Calculated properties

Hg3Se4Te2Zn3 [P3m1] (uniaxial [0001] strain of -4.5%, laterally clamped) was studied in MACE-MPA-0+D3(BJ) (machine-learned potential), where its E(ε) − E(0) equals 15.27 meV per atom and its longitudinal stress in uniaxial tension (+) or compression (−) equals -3.940 GPa.

Ir7Ni2Rh [P3m1] (uniaxial [0001] strain of +1.5%) was studied in HSE06, where its E(ε) − E(0) equals 3.654 meV per atom and its longitudinal stress in uniaxial tension (+) or compression (−) equals 6.162 GPa.

AlFe14Mn [Cmmm] (uniaxial [001] strain of +0.5%) was studied in MACE-MPA-0 (machine-learned potential), where its E(ε) − E(0) equals 0.208 meV per atom and its longitudinal stress in uniaxial tension (+) or compression (−) equals 1.138 GPa.

Within r2SCAN, Ga3Al4P6As [R3m] (+1.2% biaxial strain in the (0001) plane) is found to have an E(ε) − E(0) of 3.546 meV per atom and an average in-plane stress (tensile positive) of 2.323 GPa.